MACE-MPA-0+D3(BJ) (machine-learned potential) gives SnPtS4 (P2/m, No. 10) an atomic volume of 20.5 A^3/atom.

PET-OMAD-S (machine-learned potential) gives the (11-20) surface of CdZnSeTe (R3m) (19.7 Å film) a surface formation energy of 0.32 J/m2.